Computed values

## NiPdSn2O8 in Imm2
DFT-PBEsol results
remark: doubtful: the average over energy may be far from the value at the Fermi level itself, and can even change the other way
density of states within about 0.4 eV of the Fermi energy: 0.418 states/eV per atom

## Fe$_{3}$N$_{2}$ in I4/mmm, no. 139, ferromagnetic order
DFT-r2SCAN results
density of states within about 0.4 eV of the Fermi energy: 0.577 states/eV per atom
spin polarisation of the electronic states near the Fermi level: -29.97 %
maximum spin magnetic moment on a single atom: 3.071 μB

## Zr$_{2}$TiV$_{6}$Mn$_{3}$ in Immm, no. 71
DFT-HSE06 results
density of states within about 0.4 eV of the Fermi energy: 0.658 states/eV per atom

## C$_{14}$H$_{18}$Ag$_{2}$Cl$_{4}$As$_{2}$ in C2/m, no. 12
HSE06+D3(BJ) results
density of states within about 0.4 eV of the Fermi energy: 0.041 states/eV per atom

## Ta$_{6}$W$_{5}$Co in Immm, no. 71
DFT-PBEsol results
density of states within about 0.4 eV of the Fermi energy: 0.643 states/eV per atom
shear modulus (VRH average): 105.9 GPa
Hill-averaged Young's modulus: 279.5 GPa
Poisson's ratio (Hill): 0.319
longitudinal sound velocity v$_{l}$ (polycrystalline): 4.746 km/s
transverse sound velocity v$_{t}$ of the polycrystalline aggregate: 2.446 km/s

## Hf$_{9}$Pd$_{11}$ in I4/m, no. 87, under an applied pressure of 4 GPa
r²SCAN+rVV10 results
density of states within about 0.4 eV of the Fermi energy: 0.631 states/eV per atom

## uranium diantimonide (USb$_{2}$) in P4/nmm, no. 129, under uniaxial strain of +1.5% in the [100] direction
MS1 results
remark: doubtful: the cells may be in different spin or electronic states, so their differences needn't come from the stated change
density of states within about 0.4 eV of the Fermi energy: 1.364 states/eV per atom
maximum spin magnetic moment on a single atom: 1.983 μB
elastic strain energy: -13.70 meV/atom
uniaxial stress (tension positive): -0.837 GPa
lab value: unstrained USb2 (ZrSiS type, P4/nmm): ordered moment = 1.9 μB (for U)

## TiRh$_{4}$ZnCdAl in P4mm, no. 99, under uniaxial strain of +3% in the [001] direction
DFT-PBEsol results
density of states within about 0.4 eV of the Fermi energy: 0.315 states/eV per atom
elastic strain energy: 5.474 meV/atom
uniaxial stress (tension positive): 3.920 GPa

## Ga2SbAs in P-6m2
DFT-PBEsol results
density of states within about 0.4 eV of the Fermi energy: 0.439 states/eV per atom

## SrCa3Ru2Ga2 in Cm, +3.38% shear strain between [010] and [100]
HSE03 results
density of states within about 0.4 eV of the Fermi energy: 0.586 states/eV per atom
elastic strain energy: 1.725 meV/atom
shear stress: 0.541 GPa

## TaNbSSe$_{3}$ in P$\bar{3}$m1, no. 164, under an applied pressure of 8 GPa
HSE06+D3(BJ) results
density of states within about 0.4 eV of the Fermi energy: 0.565 states/eV per atom
shear modulus (VRH average): 28.79 GPa
Hill-averaged Young's modulus: 79.50 GPa
single-crystal elastic constant C11: 230.3 GPa
single-crystal elastic constant C12: 85.04 GPa
single-crystal elastic constant C13: 46.92 GPa

## Ba7Bi3S2 in I4/mmm
DFT-r2SCAN results
density of states within about 0.4 eV of the Fermi energy: 0.445 states/eV per atom